DFT results

formula	space group	theory	result
Bi$_{3}$SnZnLa$_{2}$	P$\bar{4}$m2	r²SCAN+rVV10	unscreened Drude plasma frequency ħω_p 3.53 eV; minimum unscreened plasma energy over polarizations 2.21 eV; lowest volume plasmon energy E$_{p}$ 13.13 eV; fraction of incident sunlight absorbed by an opaque specimen 47 %; T$_{lum}$ (film thickness 10 nm) 26 %; energy width ΔE of the hyperbolic window 0.00 eV
ZnCu$_{4}$Si	Cmcm	r2SCAN	unscreened Drude plasma frequency ħω_p 6.86 eV; minimum unscreened plasma energy over polarizations 5.84 eV; lowest volume plasmon energy E$_{p}$ 15.73 eV; quasi-static Q$_{LSPR}$ (−ε$_{1}$/ε$_{2}$) at 633 nm 1.1; fraction of incident sunlight absorbed by an opaque specimen 24 %; T$_{lum}$ (film thickness 10 nm) 31 %
Be$_{3}$MnTi$_{4}$	P4/mmm	r2SCAN	unscreened Drude plasma frequency ħω_p 2.71 eV; minimum unscreened plasma energy over polarizations 1.54 eV; lowest volume plasmon energy E$_{p}$ 7.41 eV; fraction of incident sunlight absorbed by an opaque specimen 45 %; T$_{lum}$ (film thickness 10 nm) 16 %; energy width ΔE of the hyperbolic window 0.00 eV
Sn$_{2}$Al$_{3}$Y$_{3}$	Cmcm	r2SCAN	unscreened Drude plasma frequency ħω_p 2.87 eV; minimum unscreened plasma energy over polarizations 2.26 eV; lowest volume plasmon energy E$_{p}$ 13.98 eV; fraction of incident sunlight absorbed by an opaque specimen 44 %; T$_{lum}$ (film thickness 10 nm) 24 %; energy width ΔE of the hyperbolic window 0.00 eV
LaBa$_{3}$Se$_{4}$	Cmmm	r²SCAN+rVV10	unscreened Drude plasma frequency ħω_p 2.92 eV; minimum unscreened plasma energy over polarizations 2.78 eV; lowest volume plasmon energy E$_{p}$ 1.21 eV; threshold photon energy ħω_ib for interband absorption 0.57 eV; width Δ(ħω) of the transparency band above the plasmon 0.03 eV; fraction of incident sunlight absorbed by an opaque specimen 76 %
Rh$_{2}$Si	Pnma	r2SCAN	unscreened Drude plasma frequency ħω_p 3.17 eV; minimum unscreened plasma energy over polarizations 2.89 eV; quasi-static Q$_{LSPR}$ (−ε$_{1}$/ε$_{2}$) at 633 nm 0.15; fraction of incident sunlight absorbed by an opaque specimen 39 %; T$_{lum}$ (film thickness 10 nm) 23 %; average interband contribution to Im(ε) in the 800–2500 nm range 44
Sn$_{3}$CuSr$_{2}$	Fmmm	r2SCAN	unscreened Drude plasma frequency ħω_p 1.82 eV; minimum unscreened plasma energy over polarizations 1.36 eV; lowest volume plasmon energy E$_{p}$ 11.69 eV; fraction of incident sunlight absorbed by an opaque specimen 54 %; T$_{lum}$ (film thickness 10 nm) 24 %; energy width ΔE of the hyperbolic window 0.00 eV
Co$_{7}$Zr$_{4}$Ge$_{6}$	Im$\bar{3}$m	r2SCAN	unscreened Drude plasma frequency ħω_p 1.33 eV; lowest volume plasmon energy E$_{p}$ 18.56 eV; fraction of incident sunlight absorbed by an opaque specimen 46 %; T$_{lum}$ (film thickness 10 nm) 18 %; average interband contribution to Im(ε) in the 800–2500 nm range 29